{"formula": "single Cd adatom on a free-standing pristine 1T-TiS2 monolayer", "xc": "HSE06+rVV10 on r2SCAN+rVV10 geometries", "remark": "not checked against measurements", "barrier to pass through the sheet from where it lands [eV]": 2.82}
{"formula": "decomposition of chemisorbed or physisorbed SiClF3 to surface-bound SiF3 and Cl on Si/Ti-terminated Ti5Si3(0001)", "xc": "harmonic transition-state theory on rev-vdW-DF2", "remark": "this method missed its lab check on barriers; the program warned about an electronic state", "log10 of the forward rate constant in s⁻¹ (200 °C)": 8.4, "log10 of the forward rate constant in s⁻¹ (300 °C)": 9.3, "log10 of the forward rate constant in s⁻¹ (400 °C)": 9.9, "log10 of the backward rate constant in s⁻¹ (300 °C, per site at unit coverages)": -7.1, "log10 of the reaction probability per collision from the gas (300 °C)": 0.0}
{"formula": "diamond cubic Si", "sg": "Fd-3m", "case": "Au on Si's site next to Sb on Si's site, charge -1, spin 1/2, about Cs symmetry, nucleus: Si with 4 Si at 2.34 to 2.36 Å, 5.82 Å from the atom with the most spin, mean of 2 alike", "xc": "HSE06", "remark": "the isotropic part lacks core polarization", "isotropic ²⁹Si hyperfine coupling a [MHz]": -11.0, "axial ²⁹Si hyperfine coupling b (A∥ = a + 2b) [MHz]": -1.91}
{"formula": "overall reaction Co(CO)4 (g) + 2SiH3Cl (g) → CoSi (s) + SiCl2 (g) + 4CO (g) + 3H2 (g)", "xc": "r2SCAN+rVV10//rev-vdW-DF2", "remark": "this method missed its lab check, putting depositions too far uphill", "electronic reaction energy [eV]": 2.92, "reaction free energy with each gas at 1 bar (200 °C) [eV]": -0.35, "reaction free energy with each gas at 1 bar (300 °C) [eV]": -0.96, "reaction free energy with each gas at 1 bar (400 °C) [eV]": -1.58}
{"formula": "amorphous In-Ga-Zn-O (In:Ga:Zn = 1:1:4)", "case": "Zn atom (bonded to 4 O; 3.96 Å from the defect) at an O vacancy (charge 0; the missing O was bonded to 1 In and 2 Zn; nearest metals Zn at 1.6 Å, Zn at 1.7 Å, In at 1.8 Å, Zn at 2.8 Å and In at 3.0 Å)", "xc": "LAK on r2SCAN geometries", "remark": "such values missed their lab check; a learned potential made the glass", "quadrupole coupling C_Q of ⁶⁷Zn [MHz]": -33.6}
{"formula": "single chlorine atom on the (0001) face of osmium", "xc": "PBEsol", "remark": "the same calculation in r2SCAN+rVV10 missed its lab check on barriers", "hopping diffusion barrier in the easiest direction [eV]": 0.237}
{"formula": "parallel bilayer of GaSe-type AlSe on ZrS2 in AbC CaaC stacking", "case": "bottom-up stacking notation, uppercase anions, strained into a commensurate 1×1 cell", "xc": "LDA", "remark": "not checked against measurements", "energy relative to AbC AbbA stacking [meV per unit cell]": 63.07, "interlayer spacing between the facing atomic planes [Å]": 3.533, "electrostatic potential step (vacuum above minus below) [mV]": 236.1}
{"formula": "a-GaZnO (Ga:Zn = 1:2)", "case": "Ga atom (bonded to 4 O; to 5 O without the defect; 2.50 Å from the defect) at an O vacancy holding one H (charge +1; as H on metal; the missing O was bonded to 3 Ga; nearest metals Ga at 1.8 Å, Ga at 1.9 Å, Ga at 2.5 Å, Zn at 3.4 Å and Zn at 3.6 Å)", "xc": "HSE06 on r2SCAN geometries", "remark": "such values missed their lab check; a learned potential made the glass; includes a lasting rearrangement of the glass; the sign means little, as η is near 1", "quadrupole coupling C_Q of ⁷¹Ga [MHz]": -20.9}
{"formula": "Al on Zr's site near the interface of amorphous ZrO2 on amorphous Al2O3", "case": "0.7 Å into the amorphous ZrO2 from interface 1, at a site bonded to 7 O", "xc": "TASK", "remark": "one site in one model; includes a wider rearrangement of the stack; involves a charge at which the stack's own anions bond to each other; the same calculation in HSE06 missed its lab check", "transition level above valence band of amorphous ZrO2 (+1/-1) [eV]": 0.12}
{"formula": "4H-SiC (space group P6₃mc) with 0.781% of the C atoms replaced by Sb (3.8×10²⁰ cm⁻³)", "case": "neutral dopant in a periodic supercell, hexagonal site with 4 Si neighbors, undoped r2SCAN lattice parameters, 3m site symmetry, without SOC", "xc": "TASK on r2SCAN geometries", "remark": "the same calculation in HSE06 missed its lab check; another form is close in energy, and other methods may prefer it", "calculated change in the band gap (undoped host with as many electrons in jellium) [eV]": -0.010, "optical effective mass (undoped host with as many electrons in jellium) [m_e]": 0.390, "unscreened plasma energy (undoped host with as many electrons in jellium) [eV]": 1.16}
{"formula": "substitutional Cl on the O site in amorphous In-Ga-O (In:Ga = 1:1)", "xc": "HSE06 (relaxed in HSE06)", "remark": "a learned potential made the glass; not checked against measurements; the sites that gave a value needn't be typical", "standard deviation over sites of the Fermi level, counted upwards from the conduction band minimum, at which the ion takes two electrons and parts into a neutral O vacancy and a distant ion (charge +1) [eV]": 0.37}
{"formula": "a (101) superlattice of rutile TiO2 and ZrO2", "case": "2 and 2 cation planes in turn, stress-free, space group P21/c", "xc": "PBEsol", "remark": "not checked against measurements", "lowest zone-center optical phonon (48-atom cell, no LO-TO splitting) [cm-1]": 81, "highest zone-center optical phonon (48-atom cell, no LO-TO splitting) [cm-1]": 783}
{"formula": "gas-phase protolysis WH(CH3O)Cp2 + CH3OH → W(CH3O)2Cp2 + H2", "xc": "PBE0-D3(BJ)//ωB97X-D3(BJ)", "remark": "the same calculation in ωB97M-V missed its lab check on activation energies", "activation enthalpy at 298 K (from separated reactants, singlet path) [kJ/mol]": 201.5}
{"formula": "BN", "sg": "F-43m", "case": "(O_{N}–Vac_{B}) defect complex, charge 0, spin 1, about C3v symmetry, nucleus: N with 4 B at 1.56 to 1.58 Å, 2.46 Å from the atom with the most spin, mean of 6 alike", "xc": "r2SCAN on HSE06 geometries", "quadrupole coupling eQVzz/h of ¹⁴N [MHz]": 0.20, "net spin on the atom (in its Voronoi cell) [electrons]": 0.038}
{"formula": "Si dangling bond backed by two O and one Si near the SiO2/Si(111) interface", "case": "1.4 Å into the amorphous SiO2 from interface 1, total charge 0, reaction: Si-H → H in one of that atom's back bonds", "xc": "r2SCAN + transition-state theory with a kT/h prefactor", "remark": "one path at one site in one model; the same calculation in HSE06 missed its lab check", "log10 of the zero-point-corrected forward rate per second (at 125 °C)": -19.6, "log10 of the zero-point-corrected forward rate per second (at 400 °C)": -6.1, "log10 of the zero-point-corrected reverse rate per second (at 125 °C)": 5.0, "log10 of the zero-point-corrected reverse rate per second (at 400 °C)": 8.5}
{"formula": "Al diffusion along the coincidence interface of Cu(111) with W(110)", "case": "matched at 10:8 surface cells, rotated by 5.3°, W strained by -0.3% and -2.3%", "xc": "r2SCAN", "remark": "this method missed its lab check; an idealized interface", "migration barrier of the pair of substitutional Al and a vacancy on Cu sites (along [-101]) [eV]": 1.02, "migration barrier of the pair of substitutional Al and a vacancy on Cu sites (along [1-21]) [eV]": 0.92}
{"formula": "amorphous In-Ga-Zn oxide (In:Ga:Zn = 1:1:2)", "case": "O atom (bonded to 1 In, 1 Ga and 1 Zn; 2.98 Å from the defect) at interstitial H (charge -1; as a hydroxyl; nearest metals Ga at 2.3 Å, Ga at 2.4 Å, In at 2.8 Å, In at 2.8 Å and Zn at 2.9 Å)", "xc": "r2SCAN", "remark": "not checked against measurements; a learned potential made the glass; it may ionize in a larger cell; metals trap two of the electrons, and in HSE06 such forms are almost never as stable as charge +1; includes a lasting rearrangement of the glass; without the cell's charged background, about 0.2 eV higher per unit of positive charge; with the core hole its sign may differ", "initial-state O 1s binding-energy shift (relative to its element's mean in the defect-free film) [eV]": -0.01, "initial-state O 1s binding-energy shift (relative to the same atom without the defect) [eV]": -0.05}
{"formula": "LaF3(0001) facet", "case": "ligand transfer F* + Zn(C2H5)2 → C2H5* + ZnF(C2H5), which hands C2H5 to a top La atom (originally bonded to 9 F), cell area 1.33 nm²", "xc": "r2SCAN+rVV10", "remark": "this method missed its lab check on barriers; a lower path may exist; the barrier may be largely the molecule's release from another site", "activation barrier (from the adsorbed state) [eV]": 1.76, "transition-state energy (relative to the separated reactants) [eV]": 0.94, "reverse barrier (from the adsorbed products) [eV]": 0.22, "overall barrier (largest rise from any state to a later one, desorption included) [eV]": 2.59}
{"formula": "clean TiN(100)", "case": "one impact of a neutral 25 eV F atom, perpendicular impact, aimed 1.08 Å laterally from a surface N at the very top and 1.12 Å from a Ti atom 0.2 Å beneath the top, 0 K slab", "xc": "r2SCAN molecular dynamics", "remark": "one trajectory, not a mean", "greatest depth of the F (below the host's highest atom, negative above it) [Å]": 0.16, "closest approach of the projectile to any N atom [Å]": 1.48, "closest approach of the projectile to any Ti atom [Å]": 1.30, "greatest recoil energy of any of the slab's Ti atoms [eV]": 7.29, "greatest recoil energy of any of the slab's N atoms [eV]": 6.58}
{"formula": "a Si dangling bond (backed by three Si) with added OH near the interface of Si2N2O on Si(001)", "case": "1.0 Å into the Si from interface 2", "xc": "r2SCAN", "remark": "one site in one model; its depth differs with its charge; this method missed its lab check", "O-H bond length (charge state 0) [Å]": 0.979, "harmonic O-H stretch wavenumber (charge state 0) [cm-1]": 3413, "anharmonic O-H stretch wavenumber (charge state 0) [cm-1]": 3121, "harmonic O-D stretch wavenumber (charge state 0) [cm-1]": 2484, "anharmonic O-D stretch wavenumber (charge state 0) [cm-1]": 2331}
{"formula": "α-quartz SiO2", "case": "(B_{Si}–Na_{i}) defect complex, charge -1, spin 1/2, about C1 symmetry, nucleus: O with 2 Si at 1.60 to 1.72 Å and 1 Na at 2.16 Å, 1.72 Å from the atom with the most spin", "xc": "r2SCAN on HSE06 geometries", "remark": "this charge is never the stable one", "quadrupole coupling eQVzz/h of ¹⁷O [MHz]": -5.45, "net spin on the atom (in its Voronoi cell) [electrons]": 0.011}
{"formula": "monoclinic HfO2", "sg": "P21/c", "case": "Al on Hf's site next to La on Hf's site, charge -1, spin 1/2, about C1 symmetry, nucleus: Hf with 7 O at 2.02 to 2.32 Å, 2.13 Å from the atom with the most spin", "xc": "HSE06", "remark": "this charge is never the stable one; the isotropic part lacks core polarization", "isotropic ¹⁷⁷Hf hyperfine coupling a [MHz]": -23.6, "axial ¹⁷⁷Hf hyperfine coupling b (A∥ = a + 2b) [MHz]": -0.72}
{"formula": "Si28B6P4O75 model of BPSG with three B and two P for every 14 Si", "case": "reaction P=O + H2 → P(H)-OH of one molecule with one P=O bond, at one 1.46 Å bond picked for a low transition state, with the attacked P bonded to O at 1.46, O at 1.55, O at 1.57 and O at 1.57 Å, and the double bond's O to 1 P, with the molecule beside it, before it reacts", "xc": "r2SCAN+rVV10", "remark": "the glass is a bond-switching model", "distance from the attacked P to the double bond's O [Å]": 1.46, "distance from the attacked P to the molecule's attacking H [Å]": 3.46, "distance from the molecule's attacking H to the transferred H [Å]": 0.74, "distance from the double bond's O to the transferred H [Å]": 2.25}
{"formula": "polar Pca2₁ Hf0.75Zr0.25O2 containing Ca on 6.25% of cation sites together with compensating O-site vacancies on 3.12% of O sites", "case": "σ = 0, Hf23Zr7Ca2O62 SQS (one configuration), homogeneous P reversal through P4_2/nmc", "xc": "LDA", "remark": "the same calculation in r2SCAN+rVV10 missed its lab check; the tetragonal structure is distorted; real films switch at far lower fields", "intrinsic coercive field from the path's steepest slope (forward) [MV/cm]": 12.1, "intrinsic coercive field from the path's steepest slope (backward) [MV/cm]": 12.1}
{"formula": "CoSi2", "sg": "Fm-3m", "case": "Zn randomly substituted for Co, concentration 9% on the cobalt sublattice, 2.9 per 100 sites overall", "xc": "PBEsol", "density of states at the Fermi level [states/(eV atom)]": 0.26}
{"formula": "reactant complex (RC) for the abstraction Al(CH3)2Cl(g) + F(g) → Al(CH2)(CH3)Cl(g) + HF(g)", "case": "spin-1/2 state", "xc": "ωB97X-D3(BJ)", "entropy at 298 K and 1 bar relative to the separated reactants [J/(mol K)]": -105.9, "Al-F distance (additional bond between the two reactants) [Å]": 1.66, "Al-F Mayer bond order (additional bond between the two reactants)": 1.07, "total Hirshfeld charge on the first reactant's atoms [e]": 0.32, "net spin population on the first reactant's atoms": 0.98}
{"formula": "chd adsorbed on Mo(110) precovered with 2.3 (Cp) per nm²", "case": "1.75 nm² cell, chd: 1,3-cyclohexadiene", "xc": "rev-vdW-DF2", "shortest bond from adsorbate C to surface Mo [Å]": 2.14, "shortest bond from adsorbate H to surface Mo [Å]": 1.95, "longest C-C bond length within the adsorbate [Å]": 1.53, "C-H bond length within the adsorbate [Å]": 1.19}
{"formula": "gaseous Cr(CO)5(NCMe)", "case": "name: (acetonitrile)pentacarbonylchromium", "xc": "binary-encounter-Bethe (BEB) theory on Hartree-Fock orbitals with an ωB97M-V threshold", "remark": "not checked against measurements; its ionization threshold is unsure", "total electron-impact ionization cross section at 8 eV [Å²]": 0.244, "total electron-impact ionization cross section at 10 eV [Å²]": 0.961, "total electron-impact ionization cross section at 12 eV [Å²]": 1.64, "total electron-impact ionization cross section at 15 eV [Å²]": 2.56, "total electron-impact ionization cross section at 20 eV [Å²]": 5.72, "total electron-impact ionization cross section at 30 eV [Å²]": 12.8}
{"formula": "solid Al(C14H23N2O2)(Me)2 (C14H23N2O2 has SMILES CC(C1=NC(C(C)C)CO1)=C1[N-]C(C(C)C)CO1)", "case": "crystal of discrete molecules, P212121, 8 f.u. per primitive cell", "xc": "r2SCAN-D4//rev-vdW-DF2", "remark": "the same calculation in rev-vdW-DF2 missed its lab check on differences between like compounds", "static sublimation energy (no vibrations) [kJ/mol]": 107.0, "sublimation enthalpy at 298 K (estimated as the static energy minus 2RT) [kJ/mol]": 102.1, "D4 dispersion part of the static sublimation energy [kJ/mol]": 70.5}
{"formula": "otherwise clean Ge(001)-2×1", "case": "reaction Si2H5* → SiH2* + SiH3* (decomposition of an adsorbed fragment; the group's SiH3 moves to a surface Ge atom that is three or more bonds from its site, and its Si atom bonds to a surface Ge atom that is two bonds from its site) at the two atoms of one dimer (Ge-Si2H5 and Ge-H), 2.56 nm² cell", "xc": "RPBE//r2SCAN+rVV10", "remark": "not checked against measurements; the reference surface relaxed to a lower form", "reaction energy (to the product, at the best site found) [eV]": -0.28}
{"formula": "3C-SiC", "case": "Rh_{Si}, 3C polytype, charge 0, spin 1/2, about C3v symmetry, nucleus: Si with 4 C at 1.86 to 1.89 Å, 3.1 Å from the atom with the most spin, mean of 3 alike", "xc": "r2SCAN on HSE06 geometries", "remark": "the isotropic part lacks core polarization", "isotropic ²⁹Si hyperfine coupling a [MHz]": 11.6, "axial ²⁹Si hyperfine coupling b (A∥ = a + 2b) [MHz]": -0.36}
{"formula": "gas-phase ligand exchange Ni(EtCp)2 + Al(CH3)3 → Ni(EtCp)(CH3) + Al(EtCp)(CH3)2", "xc": "ωB97X-D3(BJ)", "transition-state entropy at 298 K and 1 bar (relative to the separated reactants, triplet path, step 1 of 2) [J/(mol K)]": -199.6, "zero-point contribution to the transition-state enthalpy (relative to the separated reactants, triplet path, step 1 of 2) [kJ/mol]": 5.7}